With RPBE, we obtain for Al diffusion along the Σ5 (210)[001] symmetric tilt grain boundary in fcc Rh (remark: the same calculation in r2SCAN missed its lab check) a segregation energy from the energetically most favorable site in bulk rhodium (negative if exothermic) of -0.27 eV.